compound; space group; system; functional; remark; result
Pt2GeSi; P4/mmm, no. 123; under 8 GPa; PBEsol; -; "DOS within ~0.2 eV of EF 0.479 states/eV per atom; Fermi-surface average of vF 6.632 10⁵ m/s"
LiH2OCl; Cmcm; -0.75% biaxial strain in the (100) plane; PET-OMat-S (machine-learned potential); without LO-TO splitting; highest optical phonon frequency at Γ 3396 cm^-1
IrNi2Cu2Al5; Cm, no. 8; ε_biax = +2% in the (001) plane; r2SCAN; -; DOS within ~0.2 eV of EF 0.345 states/eV per atom
ZrNbTi2O8; C222, no. 21; ε_biax = +2.4% in the (010) plane; r2SCAN; -; magnetic moment per atom 0.1 μB/atom